PBEsol predicts that HfZr3 (space group P63/mmc) (+1.6% biaxial strain in the (0001) plane, other dimensions held) has a density of states within about 0.2 eV of the Fermi level of 0.938 states/eV per atom and a mean in-plane stress, positive in tension of 3.475 GPa.
LDA gives ZrTa3Si4 (space group #25) a density of states within about 0.2 eV of the Fermi level of 0.458 states/eV per atom.
PBE gives ScGaAl2As4 (space group I4/mmm) a density of states within about 0.2 eV of the Fermi level of 0.398 states/eV per atom.
PBE gives Pd5AuSn2 (space group #38) (P = 8 GPa) a density of states within about 0.2 eV of the Fermi level of 0.350 states/eV per atom.
PBE gives Nb2S5 (space group #139) a density of states within about 0.2 eV of the Fermi level of 0.454 states/eV per atom.
TPSS predicts that TiW (space group #65) (biaxial ε∥ = +1.6%, (010) plane) has a density of states within about 0.2 eV of the Fermi level of 1.427 states/eV per atom and a mean Fermi velocity of 3.873 10⁵ m/s.
PW91 predicts that a sheet of WReS4 has a density of states within about 0.2 eV of the Fermi level of 0.533 states/eV per atom.
optB88-vdW predicts that GePb4C (space group #156) has a density of states within about 0.2 eV of the Fermi level of 0.436 states/eV per atom.
r2SCAN+rVV10 predicts that NbMoN2 (space group P-6m2) (at 5 GPa) has a density of states within about 0.2 eV of the Fermi level of 0.426 states/eV per atom and a mean Fermi velocity of 5.051 10⁵ m/s.
PBEsol predicts that SrMoN2 (space group P4/nmm) (at 20 GPa) has a density of states within about 0.2 eV of the Fermi level of 0.621 states/eV per atom and a spin polarisation near the Fermi level of 8.86 %.
PBEsol gives ZrGeSi (space group C2/c) (-3.6% uniaxial strain along [001], other dimensions held) a density of states within about 0.2 eV of the Fermi level of 0.309 states/eV per atom, an energy relative to the unstrained cell of 24.32 meV/atom and a uniaxial stress, positive in tension of -13.06 GPa.
PBEsol gives cubic Laves phase ZrZn2 a density of states within about 0.2 eV of the Fermi level of 1.229 states/eV per atom.
PBEsol gives MgAgAs-type LuAuSn a density of states within about 0.2 eV of the Fermi level of 0.073 states/eV per atom, a shear modulus (Hill average) of 47.05 GPa, a Young's modulus (Hill average) of 121.4 GPa, an elastic constant C11 of 147.7 GPa, an elastic constant C12 of 70.74 GPa and an elastic constant C44 of 53.79 GPa.
PBEsol+SOC predicts that AuCu3-type ScIn3 (space group #221) has a density of states within about 0.2 eV of the Fermi level of 0.493 states/eV per atom.
AM05 gives La2BiAlO6 (space group P4/mmm) a density of states within about 0.2 eV of the Fermi level of 0.320 states/eV per atom.
revTPSS gives cubic vanadium monocarbide (P = 3 GPa) a density of states within about 0.2 eV of the Fermi level of 0.541 states/eV per atom and a mean Fermi velocity of 4.846 10⁵ m/s.